First-principles data

According to DFT (PBE), Te [Pm-3m] (-2.4% biaxial strain in the (001) plane) has a mean magnitude of the group velocity on the Fermi surface of 15.26 10⁵ m/s and a mean in-plane normal stress in the tension-positive convention of -2.835 GPa.
At the DFT (PBE) level, NiCu [I41/amd] shows a mean magnitude of the group velocity on the Fermi surface of 2.013 10⁵ m/s, a ħω_p (directional average) of 3.708 eV, an in-plane Drude plasma frequency of 3.886 eV, a free-carrier plasma energy in the c direction of 3.321 eV, a bulk resistivity × MFP, directional mean of 12.57 10⁻¹⁶ Ω m² and a ρλ figure of merit for basal-plane transport of 12.51 10⁻¹⁶ Ω m².
According to DFT (PBEsol), hexagonal ZrN [No. 194] (remark: doubtful) has a mean magnitude of the group velocity on the Fermi surface of 4.744 10⁵ m/s.
At the DFT-LDA level, ZrBr [R-3m] (+2.4% biaxial strain in the (0001) plane) shows a mean magnitude of the group velocity on the Fermi surface of 1.625 10⁵ m/s.
At the DFT-LDA level, Cd2SSe [R-3m] shows a mean magnitude of the group velocity on the Fermi surface of 3.723 10⁵ m/s.
According to DFT (PBEsol), cubic PbCdMg$_2$ [No. 216] (remark: doubtful) has a mean magnitude of the group velocity on the Fermi surface of 8.544 10⁵ m/s.
According to DFT (PBEsol), hexagonal AgAu$_2$Sb [No. 187] (remark: doubtful) has a mean magnitude of the group velocity on the Fermi surface of 8.365 10⁵ m/s.
At the DFT-LDA level, AlSn [P-6m2] (-4.5% uniaxial strain along [0001]) (remark: doubtful) shows a mean magnitude of the group velocity on the Fermi surface of 12.03 10⁵ m/s and a strain-induced change in total energy of 18.17 meV atom⁻¹.
According to PW91, trigonal GaAgOS [No. 156] (remark: doubtful) has a mean magnitude of the group velocity on the Fermi surface of 2.517 10⁵ m/s.
At the DFT (PBEsol) level, hexagonal CoSe [No. 194] (uniaxial strain ε = -3.6% along [0001]) (remark: doubtful) shows a mean magnitude of the group velocity on the Fermi surface of 3.423 10⁵ m/s.
At the DFT (PBE) level, orthorhombic ordered TiSi$_{0.5}$Ge$_{0.5}$ [No. 47] shows a mean magnitude of the group velocity on the Fermi surface of 3.707 10⁵ m/s.
At the SCAN level, D022 Al$_3$Zr (remark: doubtful) shows a mean magnitude of the group velocity on the Fermi surface of 6.325 10⁵ m/s.
According to r²SCAN+rVV10, rhombohedral AlBAsSb [No. 160] (remark: doubtful) has a mean magnitude of the group velocity on the Fermi surface of 10.33 10⁵ m/s.
According to DFT (r2SCAN), PdPtPI [P3m1] (remark: doubtful) has a mean magnitude of the group velocity on the Fermi surface of 3.088 10⁵ m/s.
According to WC, cubic EuTe [No. 225] has a mean magnitude of the group velocity on the Fermi surface of 1.618 10⁵ m/s and a maximum spin magnetic moment on a single atom of 6.787 μ_B. When it is measured, the ordered moment is 6.94 μB (NaCl type, for Eu, extrapolated to 0 K).
At the DFT (PBEsol) level, hexagonal close-packed La (+1.6% biaxial (0001) strain at constant perpendicular cell length) (remark: doubtful) shows a mean magnitude of the group velocity on the Fermi surface of 3.631 10⁵ m/s.
At the DFT (PBEsol) level, L21 InCo$_2$Fe (uniaxial strain ε = +2% along [111]) shows a mean magnitude of the group velocity on the Fermi surface of 5.501 10⁵ m/s, a maximum spin magnetic moment on a single atom of 2.799 μ_B, a strain-induced change in total energy of 3.478 meV atom⁻¹ and a uniaxial stress (+ tensile, − compressive) of 4.282 GPa.
According to DFT (PBEsol), Ag [Fm-3m] has a mean magnitude of the group velocity on the Fermi surface of 14.19 10⁵ m/s, a Voigt–Reuss–Hill shear modulus of 34.86 GPa, a Hill-averaged Young's modulus of 95.27 GPa, a C$_{11}$ of 143.7 GPa, a C$_{12}$ of 106.7 GPa and a C$_{44}$ of 53.24 GPa. Experimentally, Ag (Fm-3m) has a shear modulus of 30 GPa (bulk), a Young's modulus of 83 GPa (polycrystal, annealed, commercial purity), a C11 of 123 GPa, a C12 of 93.67 GPa (fcc, single crystal, 300 K) and a C44 of 45.5 GPa (fcc, single crystal).
According to DFT (PBEsol), CoPtO$_2$ delafossite has a mean magnitude of the group velocity on the Fermi surface of 6.618 10⁵ m/s.
According to DFT (PBE), rock-salt CdSe has a mean magnitude of the group velocity on the Fermi surface of 4.081 10⁵ m/s, a Voigt–Reuss–Hill shear modulus of 26.81 GPa, a Hill-averaged Young's modulus of 70.09 GPa, a C$_{11}$ of 102.3 GPa, a C$_{12}$ of 39.69 GPa and a C$_{44}$ of 24.16 GPa. In the lab, CdSe (P63mc) shows a shear modulus of 15 GPa (polycrystal, 298 K) and a Young's modulus of 50 GPa.
According to DFT (PBEsol), cubic BiLiMg [No. 216] (remark: doubtful) has a mean magnitude of the group velocity on the Fermi surface of 6.552 10⁵ m/s.
According to DFT (PBE), tetragonal In$_2$Ni [No. 139] (remark: doubtful) has a mean magnitude of the group velocity on the Fermi surface of 7.169 10⁵ m/s.
At the PW91 level, L12 Ni$_3$Ge shows a mean magnitude of the group velocity on the Fermi surface of 1.648 10⁵ m/s.
At the RPBE level, NbAl2 [Fm-3m] (remark: doubtful) shows a mean magnitude of the group velocity on the Fermi surface of 3.779 10⁵ m/s.
At the DFT-LDA level, orthorhombic NiPtCoFe [No. 47] (uniaxial strain ε = -2% along [010]) (remark: doubtful) shows a mean magnitude of the group velocity on the Fermi surface of 3.291 10⁵ m/s.
At the DFT (PBEsol) level, rhombohedral Sb [R-3m] (-2% biaxial strain in the (0001) plane) shows a mean magnitude of the group velocity on the Fermi surface of 6.496 10⁵ m/s, a strain-induced change in total energy of 7.156 meV atom⁻¹ and a mean in-plane normal stress in the tension-positive convention of -1.630 GPa.
At the DFT-LDA level, hcp Re [P63/mmc] (+1.5% biaxial strain in the (0001) plane, other dimensions held) (remark: doubtful) shows a mean magnitude of the group velocity on the Fermi surface of 4.873 10⁵ m/s.
At the DFT-LDA level, CdSnS2 [P4mm] shows a mean magnitude of the group velocity on the Fermi surface of 3.907 10⁵ m/s.
According to PBE+D3, tetragonal InCuO$_2$ [No. 99] (remark: doubtful) has a mean magnitude of the group velocity on the Fermi surface of 5.729 10⁵ m/s.
According to DFT (PBE), orthorhombic Pd$_2$FeMn [No. 47] (in the MnFeNi$_2$ lattice) has a mean magnitude of the group velocity on the Fermi surface of 3.040 10⁵ m/s, a spin polarization P close to the Fermi level of -18.57 % and a maximum spin magnetic moment on a single atom of 3.255 μ_B.
At the DFT (PBE) level, In2CuSn [P-3m1] (remark: doubtful) shows a mean magnitude of the group velocity on the Fermi surface of 8.697 10⁵ m/s.
At the DFT (PBEsol) level, 4H-Au (uniaxial strain ε = -1.5% along [0001]) shows a mean magnitude of the group velocity on the Fermi surface of 12.86 10⁵ m/s, a strain-induced change in total energy of 0.839 meV atom⁻¹ and a uniaxial stress (+ tensile, − compressive) of -0.994 GPa.